Relaxed structures from a DFT study of one impact of a neutral 50 eV Ar atom on bare Si0.5Ge0.5(100), with buckled dimers (p(2×2)); on a line that passes 1.60 Å from Ge 1.5 Å below the top and 0.75 Å from Ge 2.9 Å below the top

They can include metastable forms, forms that only their symmetry keeps from distorting, and reference structures, such as a clean host or a free molecule. Many lattices were held, and may come from another functional. Learned potentials proposed many of the starting structures, and made any amorphous part.

A slab after an impact (56 Ge, 32 H and 56 Si atoms), relaxed in r2SCAN with the first 64 atoms held:
144
Lattice="11.0667 11.0667 0 -11.0667 11.0667 0 0 0 23.5" pbc="T T F"
H -0.809 1.954 2.036
H 0.807 3.582 2.037
H -3.584 4.721 2.046
H 1.93 4.685 2.029
H -1.934 6.326 2.044
H 3.584 6.371 2
H -6.343 7.488 2.036
H -0.83 7.505 2.044
H 4.724 7.489 2.036
H -4.725 9.119 2.042
H 0.831 9.102 2.049
H 6.342 9.119 2.042
H -9.139 10.234 2.016
H -3.599 10.225 2.018
H 1.928 10.234 2.016
H 7.467 10.225 2.018
H -7.469 11.909 2.015
H -1.946 11.907 2.006
H 3.598 11.909 2.015
H 9.121 11.907 2.006
H -6.363 12.983 2.021
H -0.809 13.021 2.036
H 4.704 12.983 2.021
H 0.807 14.649 2.037
H -4.695 14.666 2.016
H 6.372 14.666 2.016
H -3.584 15.788 2.046
H 1.93 15.752 2.029
H -1.934 17.393 2.044
H 3.584 17.437 2
H -0.83 18.571 2.044
H 0.831 20.168 2.049
Si 0 2.767 2.959
Si -2.767 5.533 2.959
Ge 2.767 5.533 2.959
Si -5.533 8.3 2.959
Si 0 8.3 2.959
Si 5.533 8.3 2.959
Ge -8.3 11.067 2.959
Ge -2.767 11.067 2.959
Ge 2.767 11.067 2.959
Ge 8.3 11.067 2.959
Ge -5.533 13.833 2.959
Si 0 13.833 2.959
Ge 5.533 13.833 2.959
Si -2.767 16.6 2.959
Ge 2.767 16.6 2.959
Si 0 19.367 2.959
Si 1.383 1.383 4.343
Ge -1.383 4.15 4.343
Si 4.15 4.15 4.343
Si -4.15 6.917 4.343
Si 1.383 6.917 4.343
Si 6.917 6.917 4.343
Ge -6.917 9.683 4.343
Ge -1.383 9.683 4.343
Ge 4.15 9.683 4.343
Ge 9.683 9.683 4.343
Ge -4.15 12.45 4.343
Si 1.383 12.45 4.343
Ge 6.917 12.45 4.343
Ge -1.383 15.217 4.343
Si 4.15 15.217 4.343
Si 1.383 17.983 4.343
Si 2.707 2.839 5.662
Si 0.046 5.525 5.694
Si -2.814 8.328 5.679
Ge 2.77 8.253 5.743
Si 8.245 8.329 5.676
Si -5.534 11.061 5.713
Si 5.541 11.065 5.711
Si 2.712 13.903 5.664
Ge -5.518 16.567 5.732
Si 0.037 16.587 5.699
Ge 5.551 16.572 5.72
Ge 2.768 19.317 5.745
Ge -2.719 2.717 5.79
Ge -11.052 11.078 5.774
Ge 0.014 11.085 5.768
Ge -2.719 13.779 5.796
Ge -1.442 6.89 6.962
Ge -7.043 12.417 6.958
Ge 4.074 12.458 6.964
Ge -1.492 17.92 6.952
Si 1.374 4.173 7.136
Si 1.388 9.636 7.061
Si -4.175 15.12 7.082
Si 1.371 15.233 7.133
Si 6.922 15.164 7.067
Si 1.356 20.659 7.072
Si -1.304 1.403 7.228
Ge -6.861 6.91 7.218
Ge 4.206 6.919 7.224
Ge -4.156 9.703 7.168
Ge 6.917 9.712 7.165
Si -1.305 12.462 7.23
Si -2.819 5.521 8.325
Si 2.742 11.033 8.324
Ge -0.042 8.265 8.417
Si -8.372 10.995 8.358
Ge -5.624 13.745 8.438
Ge 5.503 13.799 8.437
Si -2.86 16.552 8.357
Ge -0.097 19.282 8.414
Si 0.072 2.795 8.563
Ge 2.767 5.525 8.63
Si -5.504 8.325 8.624
Si 5.569 8.338 8.624
Ge -2.676 11.073 8.649
Ge 8.386 11.091 8.643
Si 0.069 13.849 8.56
Ge 2.763 16.583 8.627
Ge -1.378 4.312 9.8
Si -4.048 6.876 9.826
Si -6.921 9.843 9.78
Si 4.139 9.847 9.778
Si 1.491 12.385 9.814
Si -9.54 12.456 9.85
Ge -1.366 15.377 9.799
Si -4.002 18.018 9.862
Si -1.42 9.519 9.999
Si -1.362 20.636 9.962
Ge 1.565 7.136 10.077
Ge -3.942 12.651 10.084
Ge 7.112 12.653 10.089
Ge -6.934 15.118 10.056
Ge 4.063 15.069 10.077
Ge 1.582 18.206 10.077
Si -6.104 11.898 10.547
Si -0.606 6.432 10.587
Si -10.354 10.426 10.565
Si 0.665 10.355 10.578
Si 4.95 11.89 10.572
Si 6.208 15.905 10.614
Si -4.806 15.986 10.615
Si -0.585 17.51 10.555
Ge -3.064 3.442 11.537
Ge -2.407 7.817 11.483
Ge -8.572 9.01 11.471
Ge 2.494 8.997 11.48
Ge 3.131 13.233 11.53
Ge -7.876 13.299 11.528
Ge -3.059 14.518 11.523
Ge -2.337 18.956 11.481
